LaRh2In5 (Immm) by DFT-r2SCAN => unscreened plasma energy of free electrons 4.26 eV, least unscreened plasma energy over polarisations 3.54 eV, lowest plasmon 12.07 eV, plasmonic quality −ε1/ε2 at 633 nm 0.22, sunlight absorbed by an opaque piece 41 %, daylight through a 10 nm film 29 %
ZrSnSi2O7 (C2) by DFT-r2SCAN => mean electron effective mass 1.40 electron masses
triclinic PuAuBi2O8 (P-1, no. 2) by DFT-r2SCAN => hole mass (at 23° from b) 1.1 m_e, hole mass (at 15° from [1−1−1]) 1.6 m_e, hole mass (at 23° from the normal to the bc plane) 3.8 m_e
tetragonal PtRh9W2 (P4/mmm, no. 123) by DFT-r2SCAN => colour CIELAB (L*) 87, colour CIELAB (a*) 2, colour CIELAB (b*) 1, colour CIELAB (C*) 2
monoclinic ScP2O7 (P21, no. 4) by r2SCAN shifted to the HSE06 gap => calculated onset above band gap 0.18 eV, onset of direct absorption at 10 per μm 0.61 eV
WRh2Zn2 (Cmmm) by DFT-r2SCAN => resistivity times mean free path along worst axis 13.7 ×10⁻¹⁶ Ω m²
La4Mg3Sn (R-3m) by DFT-r2SCAN => plasma frequency 2.26 eV, rms Fermi velocity 2.40 ×10⁵ m/s, resistivity times mean free path 25.5 ×10⁻¹⁶ Ω m², lowest plasma frequency 1.98 eV, highest plasma frequency 2.39 eV, resistivity times mean free path along best axis 22.8 ×10⁻¹⁶ Ω m²
trigonal YCa (P3m1, no. 156) by DFT-r2SCAN => resistivity times mean free path along worst axis 346 ×10⁻¹⁶ Ω m²
orthorhombic ZrMg2S4 (Cmcm, no. 63) by r2SCAN shifted to the HSE06 gap => refractive index at 589 nm (along a) 3.04, refractive index at 589 nm (along b) 2.98, refractive index at 589 nm (along c) 2.80
trigonal V2MnRaLi2O8 (P-3, no. 147) by DFT-HSE06 => calculated least direct gap 3.82 eV, calculated band gap with spin-orbit coupling 3.82 eV
orthorhombic Y2GeNbN5 (Cmc21, no. 36) by DFT-r2SCAN => hole mass (along c) 0.62 m_e, hole mass (along a) 0.81 m_e, hole mass (along b) 1.9 m_e
monoclinic Zn2Ag5Ca5 (C2/m, no. 12) by DFT-r2SCAN => calculated band gap 0.00 eV
tetragonal ZnCoHf2 (P4/mmm, no. 123) by DFT-r2SCAN => nearest neighbours (Hf–Co) 2.76 Å, nearest neighbours (Hf–Zn) 2.84 Å
La2NiPt4Ga3 (P-4m2) by DFT-r2SCAN => unscreened plasma energy of free electrons 3.38 eV, least unscreened plasma energy over polarisations 2.56 eV, lowest plasmon 13.51 eV, plasmonic quality −ε1/ε2 at 633 nm 0.49, sunlight absorbed by an opaque piece 40 %, daylight through a 10 nm film 33 %
Y8GaSn2 (C2/m) by DFT-r2SCAN => states at the Fermi level per eV per atom of its element (Y 4d) 0.94, states at the Fermi level per eV per atom of its element (Ga 4s) 0.017, states at the Fermi level per eV per atom of its element (Ga 4p) 0.52, states at the Fermi level per eV per atom of its element (Sn 5s) 0.018, states at the Fermi level per eV per atom of its element (Sn 5p) 0.14
Nb2Fe5GaB2 (P4/mbm) by DFT-r2SCAN => calculated band gap 0.00 eV